First-principles data

rev-vdW-DF2//r²SCAN+rVV10 gives the reaction [C2H5O]* + HfI4 → I* + [C2H5O]HfI3 at a full inhibitor layer of ethanol (bound by EtOH → C2H5O* + ½ H2; 6.7 per nm²), less one molecule per cell, on pristine W(110) (1.48 nm² cell) (remark: not checked against measurements; a lower path may exist; from a constrained structure, not a true saddle; the reference layer relaxed to a lower form; the top may be a constrained point on the way into the layer) a saddle-point energy relative to the isolated reactants of 1.46 eV. HSE06-D3(BJ)//r²SCAN+rVV10 gives the reaction [CHO2]* + MoO2Cl2 → Cl* + [CHO2]MoO2Cl at a full inhibitor layer of HCOOH (bound by HCOOH + OH* → CHO2* + H2O; 4.1 per nm²) on amorphous SiO2 surface with an OH density of 4.1 nm⁻² (1.45 nm² cell) (remark: not checked against measurements; an unconfirmed saddle; one patch of a glass that a learned potential made; the slab has a lower form) a saddle-point energy relative to the isolated reactants of 0.94 eV and an activation barrier from the adsorbed state of 1.94 eV. rev-vdW-DF2//r²SCAN+rVV10 predicts that the reaction [C2H3O2]* + Mo(C6H6)2 → [C2H3O2]Mo(C6H6)* + C6H6 at a full inhibitor layer of acetic acid (bound by AcOH + NH2* → C2H3O2* + NH3; 4.3 per nm²) on a-Si3N4 with 4.3 NH2/nm² and 4.3 NH/nm² (1.16 nm² cell) (remark: not checked against measurements; a structure isn't fully relaxed; from a constrained structure, not a true saddle; its edge-sharing tetrahedra may be unusually reactive; one patch of a glass that a learned potential made; the slab has a lower form; the true top may be higher) has a saddle-point energy relative to the isolated reactants of 0.13 eV. r²SCAN+rVV10 predicts that the reaction Hf(NMe2)4 → C8H23HfN4* + H* (by C-H scission; Hf(NMe2)4 = tetrakis(dimethylamido)hafnium) at a full inhibitor layer of butylphosphonic acid (bound by BuPO3H2 → PC4H10O3* + ½ H2; 5.9 per nm²) on pristine Mo(110) (1.54 nm² cell) (remark: not checked against measurements; a surface atom is drawn up, over an unknown barrier; from a constrained structure, not a true saddle; its electronic state is in doubt; the inhibitors move aside, over an unknown barrier) has a saddle-point energy relative to the isolated reactants of 9.19 eV, an activation barrier from the adsorbed state of 9.74 eV and a shift of the transition-state energy by the inhibitor, inhibited less uninhibited surface, each at its best site of 12.43 eV. rev-vdW-DF2//r²SCAN+rVV10 gives the reaction [C2H5O]* + Hf(NMe2)4 → NMe2* + [C2H5O]Hf(NMe2)3 (Hf(NMe2)4 = tetrakis(dimethylamido)hafnium) at a full inhibitor layer of ethanol (bound by EtOH + OH* → C2H5O* + H2O; 5.9 per nm²), less one molecule per cell, on amorphous HfO2 with 6.7 OH per nm² (1.19 nm² cell) (remark: not checked against measurements; a higher saddle may lie on the way; an unconfirmed saddle; one patch of a glass that a learned potential made) a saddle-point energy relative to the isolated reactants of 1.67 eV and an activation barrier from the adsorbed state of 2.37 eV. optB88-vdW//r²SCAN+rVV10 gives the reaction RuO4 → RuO3* + O* at a full inhibitor layer of pyridine (bound by pyridine → pyridine*; 2.5 per nm²) on bare Ru(0001) (1.57 nm² cell) (remark: not checked against measurements; an unconfirmed saddle; its electronic state is in doubt; other bonds change too) a saddle-point energy relative to the isolated reactants of -2.80 eV and a shift of the transition-state energy by the inhibitor, inhibited less uninhibited surface, each at its best site of 1.76 eV. ωB97M-V//r²SCAN+rVV10 predicts that the reaction O-[C4H12NSi]* + MoCp2H2 → O-MoH(C5H5)2* + [C4H12NSi]H (MoCp2H2 = bis(cyclopentadienyl)dihydridomolybdenum) at a full inhibitor layer of bis(dimethylamino)dimethylsilane (bound by SiMe2(NMe2)2 + H* → SiC4H12N* + C2H7N; 1.8 per nm²), less one molecule per cell, on amorphous Al2O3 surface with an OH density of 7.2 nm⁻² (1.11 nm² cell) (remark: not checked against measurements; from a constrained structure, not a true saddle; one patch of a glass that a learned potential made; the slab has a lower form) has a saddle-point energy relative to the isolated reactants of 2.22 eV and an activation barrier from the adsorbed state of 3.46 eV. r²SCAN+rVV10 predicts that the reaction B-N + H2O → B-OH + H-N of one molecule with one B-N bond in a-SiBCN (8 at.% H, Si28B24N54C8H10 supercell) (mean over 3 typical bonds) (remark: barely checked against measurements; the glass is a bond-switching model; this glass's gap and easiest reactions may be those of defects; probably about 0.2 eV too low, to judge by coupled cluster on molecules; many such bonds gave no path; at some sites the attacked bond doesn't fully break) has a TS energy (relative to the isolated molecule and bare glass) of 0.91 eV and a transition-state energy above the molecule's lowest state beside the bond of 1.58 eV. optB88-vdW//r²SCAN+rVV10 gives the reaction [C4H9S]* + MoO2Cl2 → Cl* + [C4H9S]MoO2Cl at a full inhibitor layer of butanethiol (bound by BuSH + OH* → C4H9S* + H2O; 3.1 per nm²) on amorphous Ta2O5 surface with an OH density of 4.7 nm⁻² (1.27 nm² cell) (remark: not checked against measurements; an unconfirmed saddle; one patch of a glass that a learned potential made; the slab has a lower form) a saddle-point energy relative to the isolated reactants of -0.50 eV and an activation barrier from the adsorbed state of 0.43 eV.